We ran GFN1-xTB (tight binding) on a two-dimensional crystal of NbSe$_2$ (under an in-plane biaxial strain of +1%) (remark: without LO-TO splitting) and found that its ω$_{max}$(Γ) is 257 cm⁻¹.